Formula	Space group	Functional	Co(II) ⁴T1(F) d–d band energy [eV]	E(⁴T_1(P)) of Co²⁺ [eV]
AgZnInTe3	C222_1	NEVPT2	0.685	2.26
MgZn3Se4	I-42m	NEVPT2	0.766	2.31
AgMg2AlSe4	I-42m	NEVPT2	0.743	2.30
HgCdSbCl	Pmma	NEVPT2	0.644	2.23